Calculations on the (11-20) surface of GaAlP2 (space group P3m1) (5.8 Å film) with PBEsol yield a conduction band minimum below the vacuum level of 4.5 eV.
With PBEsol, we obtain for beta-TiCl3 (space group P63/mcm) (remark: doubtful) an average DOS within approximately ±0.4 eV of the Fermi level of 0.482 states/eV per atom.
With PBEsol, we obtain for Ag3CuAu2In2 (space group Pmm2) (remark: doubtful) a unit-cell parameter b of 9.170 Å, a c lattice constant of 5.122 Å and an average distance between Cu and its 10 nearest neighbours of 2.828 Å.
As measured, CoSi (P213) has a work function of 4.87 eV (polycrystal). With LDA, we obtain for the (001) surface of FeSi-type cobalt monosilicide (6.6 Å slab) an electron work function of 4.8 eV.
With LDA, we obtain for a nanosheet of NiClI (space group R3m) (2 layers thick) a total magnetic moment per atom of 0.6 μB per atom.
Calculations on the (010) surface of WMo (space group Cmme) (4.4 Å film) with PBEsol yield an electron work function of 4.6 eV.
As measured, the (001) surface of KCl (Fm-3m) has a surface energy of 0.11 J/m² (single crystal, (001) face, 298 K, in air, cleavage). Calculations on the (001) surface of rock-salt potassium chloride (12.5 Å slab) with PET-OMat-S (machine-learned potential) yield a specific surface energy of 0.1 J/m².
Calculations on Mg at the Li position (Mg_Li) in Na₃LiI₄ (space group P4̄3m) (1/4 substitution) with PBE+D4 (remark: doubtful: the moment doesn't fit the electron count, so bands are partly filled on this k-mesh) yield a net spin magnetic moment per cell of 0.746 μ_B and a highest spin magnetic moment among all atomic sites of 0.116 μ_B.
Calculations on the (100) surface of RhNiAs (space group P4/nmm) (3.6 Å film) with PBEsol yield an average DOS within approximately ±0.2 eV of the Fermi level of 0.850 states/eV per atom.
Calculations on a nanosheet of Ga₄SeS₃ (space group Cm) (2 layers thick) with PBE0@PBE (remark: doubtful) yield a conduction band minimum below the vacuum level of 3.3 eV.
With PBEsol, we obtain for a neutral O vacancy (site 5 of 6) in Ga3AlO6 (space group Cm) (30-atom cell) a mean radial displacement of the defect's first coordination shell (positive outward) of -0.035 Å and a greatest distance moved by any host atom of 0.404 Å.
With PBE+D3(BJ), we obtain for the (11-20) surface of GaAlO3 (space group R3c) (9.8 Å film) a conduction band minimum below the vacuum level of 4.7 eV.
With LDA, we obtain for a sheet of Bi2InSbTe6 (space group Pm) (2 layers) (remark: doubtful) a valence band maximum below the vacuum level of 5.2 eV.
Calculations on the (100) surface of Ti2Mo2CN3 (space group Imm2) (4.3 Å film) with LDA yield an electron work function of 4.3 eV.
Calculations on a neutral Se vacancy (next to 3 Cr and 1 In) in AgInCr4Se8 (space group F-43m) (28-atom cell, from the pure elements) with PBEsol yield a formation enthalpy of 2.2 eV.
With PET-OMat-S (machine-learned potential), we obtain for a neutral H interstitial defect (Hᵢ) in niobium (Nb) (space group Im3̄m) (relative to the pure elements, supercell of 32 atoms) a formation enthalpy of -0.4 eV.